Computed values

Task: estimate the DFT-PBE result for a sheet of PtTe2.
Answer: average in-plane Young's modulus of the sheet 65.04 N/m

Q: What does DFT-PBE give for Li5VP2O9 [I4/mcm]?
A: The average volume per atom is 10.0 A^3/atom.